Calculated properties

Au4AgV in Pmmm | r2SCAN meta-GGA | mean Bader basin volume V_Bader of V 10.8 Å³ | mean Bader basin volume V_Bader of Ag 15.5 Å³ | mean Bader basin volume V_Bader of Au 19.1 Å³
NaTl2AlBr6 in P-3m1 | r2SCAN+rVV10 | mean Bader basin volume V_Bader of Na 9.1 Å³ | mean Bader basin volume V_Bader of Tl 34.3 Å³ | mean Bader basin volume V_Bader of Al 5.0 Å³ | mean Bader basin volume V_Bader of Br 36.9 Å³
Ti3Mn5Ca8O23 in Pmm2 | r2SCAN+U | mean Bader basin volume V_Bader of Ca 11.8 Å³ | mean Bader basin volume V_Bader of Mn 6.8 Å³ | mean Bader basin volume V_Bader of Ti 7.1 Å³ | mean Bader basin volume V_Bader of O 12.6 Å³
FeP2O7 in C2/m | r2SCAN+U | mean Bader basin volume V_Bader of Fe 7.6 Å³ | mean Bader basin volume V_Bader of P 2.8 Å³ | mean Bader basin volume V_Bader of O 15.5 Å³
Sc2CSe in R-3m | r2SCAN meta-GGA | mean Bader basin volume V_Bader of Sc 10.1 Å³ | mean Bader basin volume V_Bader of C 18.9 Å³ | mean Bader basin volume V_Bader of Se 26.4 Å³
zero-dimensional perovskite PbCs4Br6 | r2SCAN+rVV10 | mean Bader basin volume V_Bader of Cs 39.1 Å³ | mean Bader basin volume V_Bader of Pb 24.7 Å³ | mean Bader basin volume V_Bader of Br 42.9 Å³
AgBiNiTe3 in Pnma | r2SCAN+rVV10 | mean Bader basin volume V_Bader of Ag 20.7 Å³ | mean Bader basin volume V_Bader of Bi 27.5 Å³ | mean Bader basin volume V_Bader of Ni 13.9 Å³ | mean Bader basin volume V_Bader of Te 31.0 Å³
InSr2N in Cmcm | r2SCAN+rVV10 | mean Bader basin volume V_Bader of Sr 20.5 Å³ | mean Bader basin volume V_Bader of In 40.6 Å³ | mean Bader basin volume V_Bader of N 21.0 Å³
Ga7Mg2 in P-31m | r2SCAN meta-GGA | mean Bader basin volume V_Bader of Mg 7.0 Å³ | mean Bader basin volume V_Bader of Ga 22.1 Å³
ScCuS2 in P3m1 | r2SCAN meta-GGA | mean Bader basin volume V_Bader of Cu 13.2 Å³ | mean Bader basin volume V_Bader of Sc 10.1 Å³ | mean Bader basin volume V_Bader of S 24.6 Å³
Al3CoTi2 in P6_3/mmc | r2SCAN meta-GGA | mean Bader basin volume V_Bader of Ti 12.3 Å³ | mean Bader basin volume V_Bader of Co 25.2 Å³ | mean Bader basin volume V_Bader of Al 12.9 Å³
MgFeO3 in Pnma | r2SCAN+U | mean Bader basin volume V_Bader of Mg 4.8 Å³ | mean Bader basin volume V_Bader of Fe 6.7 Å³ | mean Bader basin volume V_Bader of O 12.0 Å³